{"compound": "Co₃Mg₂O₈", "space_group": "P6₃mc", "method": "r²SCAN+U", "local magnetic moment on Co [Bohr magnetons]": 0.82}
{"compound": "V₄ZnCu₃O₁₄", "space_group": "P1", "method": "r²SCAN+U", "O 2p PDOS per atom integrated over occupied states": 4.9, "centre of gravity of the occupied O 2p states with respect to the top of the valence band [eV]": -2.66}
{"compound": "Zn₄Sr₃Ba", "space_group": "P4/mmm", "method": "r2SCAN", "ε2^inter(3 eV)": 3.6, "ε2^inter(5 eV)": 3.5}
{"compound": "Ga₄NiY", "space_group": "Cmcm", "method": "r2SCAN", "absorption cross section per particle volume (C_abs/V) for a small sphere immersed in water, 400 to 700 nm [μm²/μm³]": 12, "absorption cross section per particle volume (C_abs/V) for a small sphere immersed in water, 700 to 1350 nm [μm²/μm³]": 4.1}
{"compound": "PdTeCl₂", "space_group": "P1̄", "method": "r²SCAN+rVV10", "effective electron mass at 20° to the [11̄0] direction [mₑ]": 0.39, "effective electron mass at 16° to the [111] direction [mₑ]": 0.85, "effective electron mass at 18° to the [111̄] direction [mₑ]": 1.7}
{"compound": "Sc₅Se₄S", "space_group": "Immm", "method": "r2SCAN", "mean Bader effective charge QB of Sc [e]": 1.58, "mean Bader effective charge QB of Se [e]": -1.55, "mean Bader effective charge QB of S [e]": -1.70}
{"compound": "ZnAg₂La", "space_group": "Cmcm", "method": "r2SCAN", "Zn 3d PDOS per atom integrated over occupied states": 10, "DOS-weighted average of E − EF over occupied Zn 3d states [eV]": -7.48}
{"compound": "RhCo", "space_group": "Pmma", "method": "r2SCAN", "closest Co–Rh contact distance [angstrom]": 2.55}
{"compound": "CuCmOTe", "space_group": "P4/nmm", "method": "r²SCAN shifted to the HSE06 gap", "n(0)": 2.84, "high-frequency dielectric constant": 8.08, "refractive index at 589 nm": 3.14, "long-wavelength birefringence": 0.034, "Δn(589 nm)": 0.081, "direct absorption onset at α = 1 μm⁻¹ [eV]": 2.35}
{"compound": "SnTlCsSe₃", "space_group": "C2/m", "method": "r²SCAN + spin-orbit coupling", "hole-band spin splitting [meV]": 0.00, "valence-band spin-splitting strength αv [eV Å]": 0.00, "spin splitting of the conduction band [meV]": 0.00, "linear spin-splitting coefficient of the conduction band [eV Å]": 0.00}
{"compound": "InNaTe", "space_group": "Cmcm", "method": "r²SCAN+rVV10", "ΔEf [eV atom⁻¹]": -0.71}
{"compound": "GaAu₈K₄", "space_group": "C2/m", "method": "r2SCAN", "g(EF) [per eV per atom]": 0.23}
{"compound": "RbCsTe₅", "space_group": "Cm", "method": "HSE06", "theoretical Eg (direct) [eV]": 1.23, "theoretical band-gap energy (incl. SOC) [eV]": 0.86, "theoretical lowest direct energy gap with spin–orbit effects [eV]": 1.16}
{"compound": "Ga₅Au₇Y", "space_group": "Imm2", "method": "r2SCAN", "real part of the relative permittivity at 633 nm": -20, "dielectric loss factor ε″ at 633 nm wavelength": 22}
{"compound": "FeVO4", "space_group": "I-4", "method": "r²SCAN+U", "average Bader volume per Fe atom [Å^3]": 10.1, "average Bader volume per V atom [Å^3]": 7.7, "average Bader volume per O atom [Å^3]": 19.3}
{"compound": "Y2Au3Zn", "space_group": "Fmmm", "method": "r2SCAN", "average Bader volume per Y atom [Å^3]": 15.4, "average Bader volume per Au atom [Å^3]": 26.3, "average Bader volume per Zn atom [Å^3]": 16.7}
{"compound": "SrBaH₂F₆", "space_group": "C2/c", "method": "HSE06", "theoretical band gap Eg [eV]": 9.14}
{"compound": "SnAu₄Pd", "space_group": "C2/m", "method": "r2SCAN", "mean Bader effective charge QB of Pd [e]": -0.05, "mean Bader effective charge QB of Au [e]": -0.21, "mean Bader effective charge QB of Sn [e]": 0.89}
{"compound": "Ce₂BaRb₃S₆", "space_group": "C2/m", "method": "r²SCAN+rVV10", "C44 [GPa]": 21.8, "C55 [GPa]": 21.7, "C66 [GPa]": 25.3, "C15 [GPa]": -7.8, "C25 [GPa]": 8.7, "C35 [GPa]": 0.5}
{"compound": "Rh₂LaB₂", "space_group": "Fddd", "method": "r2SCAN", "ε2^inter(3 eV)": 15, "ε2^inter(5 eV)": 9.0}
{"compound": "La3Au4Zn2", "space_group": "C2/m", "method": "r2SCAN", "La 5d contribution to N(EF) in states per eV per La atom": 1.21, "La 4f contribution to N(EF) in states per eV per La atom": 0.15, "Au 5d contribution to N(EF) in states per eV per Au atom": 0.053, "Zn 3d contribution to N(EF) in states per eV per Zn atom": 0.006}
{"compound": "NiZr₃", "space_group": "Pnma", "method": "r2SCAN", "reflectance at 450 nm [%]": 54, "reflectance at 550 nm [%]": 57, "reflectance at 633 nm [%]": 58, "reflectance at 650 nm [%]": 58}
{"compound": "Al₆ZnCu₁₀", "space_group": "P3̄1m", "method": "r2SCAN", "reflectance at 450 nm [%]": 62, "reflectance at 550 nm [%]": 60, "reflectance at 633 nm [%]": 56, "reflectance at 650 nm [%]": 57}
{"compound": "In₁₄Ca₁₃", "space_group": "C2/m", "method": "r2SCAN", "theoretical band gap Eg [eV]": 0.00}
{"compound": "ZnMgBiO₄", "space_group": "Imma", "method": "HSE06", "theoretical band gap Eg [eV]": 0.78}
{"compound": "Lu5In3O", "space_group": "I4/mcm", "method": "r2SCAN", "mean Bader effective charge QB of Lu [e]": 1.52, "mean Bader effective charge QB of In [e]": -2.03, "mean Bader effective charge QB of O [e]": -1.49}
{"compound": "GaY₄PTe₂", "space_group": "P2/m", "method": "r²SCAN+rVV10", "reflectance at 450 nm [%]": 32, "reflectance at 550 nm [%]": 31, "reflectance at 633 nm [%]": 31, "reflectance at 650 nm [%]": 32}
{"compound": "La₂P₃", "space_group": "R3̄m", "method": "r2SCAN", "La 5d contribution to N(EF) in states per eV per La atom": 0.20, "La 4f contribution to N(EF) in states per eV per La atom": 0.060, "P 3p contribution to N(EF) in states per eV per P atom": 0.18}
{"compound": "AlRuMo₂", "space_group": "Immm", "method": "r2SCAN", "average Bader volume per Mo atom [Å^3]": 15.6, "average Bader volume per Ru atom [Å^3]": 20.3, "average Bader volume per Al atom [Å^3]": 6.6}
{"compound": "AuAg₂Zr", "space_group": "I4̄m2", "method": "r2SCAN", "Zr 4d PDOS per atom integrated over occupied states": 3.2, "DOS-weighted average of E − EF over occupied Zr 4d states [eV]": -2.41, "Ag 4d PDOS per atom integrated over occupied states": 9.8, "DOS-weighted average of E − EF over occupied Ag 4d states [eV]": -5.08, "Au 5d PDOS per atom integrated over occupied states": 9.6, "DOS-weighted average of E − EF over occupied Au 5d states [eV]": -5.03}
{"compound": "NiCoV", "space_group": "Cmcm", "method": "r2SCAN", "reflectance at 450 nm [%]": 62, "reflectance at 550 nm [%]": 64, "reflectance at 633 nm [%]": 63, "reflectance at 650 nm [%]": 63}
{"compound": "AgPt₂Sc", "space_group": "P4/mmm", "method": "r2SCAN", "closest Pt–Ag contact distance [angstrom]": 2.82, "closest Sc–Pt contact distance [angstrom]": 2.82}